| Formula | Space group | System | Theory | Remark | Result | measured |
|---|---|---|---|---|---|---|
| WTa₃C₃ (112̄0) | No. 160 | 4.6 Å slab | HSE06 | - | average DOS within approximately ±0.2 eV of the Fermi level 0.292 states/eV per atom | - |
| Hf₂CSi | No. 194 | - | HISS | - | average DOS within approximately ±0.2 eV of the Fermi level 0.262 states/eV per atom | - |
| Al₃RhRu₃Ti (110) | No. 99 | 6.4 Å slab | HSE06 | - | calculated VBM–CBM gap 0.00 eV | - |
| Al₂Ni₃PdZr₂ | No. 156 | Al-site Ge (next to 3 Ni and 3 Pd), sublattice concentration 1/8 | r2SCAN+SOC | - | average DOS within approximately ±0.4 eV of the Fermi level 0.549 states/eV per atom | - |
| TaVO5 | Pnma | H substituting for O (site 1 of 4), 1 in 20 | PBEsol | - | substitution energy 4.24 eV | - |
| orthorhombic lanthanum titanium trioxide | - | Ti-site Ni, sublattice concentration 1/8 | r²SCAN | doubtful | average DOS within approximately ±0.4 eV of the Fermi level 0.301 states/eV per atom | - |
| GaCr₄ | No. 87 | - | MACE-MPA-0 (machine-learned potential) | - | average volume per atom 12.4 Å^3/atom | - |
| CuRh₉Ti₂ | No. 123 | neutral H in an interstitial position, supercell of 48 atoms | r2SCAN+rVV10 | - | average DOS within approximately ±0.4 eV of the Fermi level 0.847 states/eV per atom | - |
| TiTa4Mo | P-1 | - | HSE06 | - | average volume per atom 17.5 Å^3/atom | - |
| Y₂MgF₈ (001) | No. 12 | 12.9 Å slab | HSE06 | - | E_surf 0.65 J/m2 | - |
| LaZrCu | Cmcm | (001) surface, 7.4 Å film | PBEsol | - | calculated VBM–CBM gap 0.00 eV | - |
| rubidium hexabromotellurate (101) | No. 87 | 12.4 Å slab | HSE06 | - | E_surf 0.04 J/m2 | - |
| Al₂CuRu₃ (101̄0) | No. 164 | 3.6 Å slab | r2SCAN+D3(BJ)-ATM | doubtful: it includes the strain energy of another functional's geometry | E_surf 2.78 J/m2 | - |
| In₄La₃Ge | No. 140 | Ge-site Si, sublattice concentration 1/4 | MS-PBEl | doubtful: it includes the strain energy of another functional's geometry | substitution energy 0.59 eV | - |
| beta-cristobalite SiO2 | I-42d | - | r²SCAN | doubtful: two programs disagree under PBEsol | Poisson's ratio (Voigt–Reuss–Hill average) 0.033 | SiO2 (amorphous, vitreous): Poisson's ratio = 0.17 (298 K) |
| PdIn4 | P4/nbm | (001) surface, 17.4 Å film | PBEsol | - | E_surf 0.55 J/m2 | - |
| delafossite copper(I) aluminate | No. 166 | - | HSE06 | - | calculated VBM–CBM gap 3.48 eV | - |
| PtZrHfSe₆ | No. 8 | two-dimensional crystal, N = 2 layers | LAK | - | EA 4.61 eV | - |
| Sr2GeO4 | P21/c | Si substituting for O (site 3 of 4), 1 in 16 | PBEsol | - | substitution energy 6.74 eV | - |
| Cs₂TeCl₄I₂ | No. 139 | - | HSE06 | - | average volume per atom 39.4 Å^3/atom | - |
| TlAuSb | No. 33 | Tl-site Pb (site 2 of 2), sublattice concentration 1/8 | r²SCAN | - | average DOS within approximately ±0.4 eV of the Fermi level 0.302 states/eV per atom | - |
| Au₂CsP | No. 63 | - | MACE-MPA-0+D3(BJ) (machine-learned potential) | - | enthalpy of formation -0.33 eV atom⁻¹ | - |
| Pt₂HfS₆ | No. 148 | two-dimensional crystal, N = 2 layers | rVV10 | - | hole effective mass (harmonic mean over directions) 1.079 m0 | - |
| VIn₂O₅ (001) | No. 63 | 15.4 Å slab | HSE06 | - | EA 4.76 eV | - |